Computed values

| crystal | symmetry | method | mass density [g/cc] | decomposition energy (negative if stable) [meV atom⁻¹] | atomisation energy per atom [eV atom⁻¹] | density of states at the Fermi level [per eV per atom] |
|---|---|---|---|---|---|---|
| rhombohedral PbPt₂K | R3̄m | r2SCAN+rVV10 | 9.64 | 186 | 4.14 | 0.44 |